DFT results

According to HSEsol, orthorhombic GaO4V [Cmmm, No. 65] has a computed band gap of 1.69 eV.
According to DFT (PBEsol), HfSiC2 [P63mc] has a computed band gap of 0.96 eV.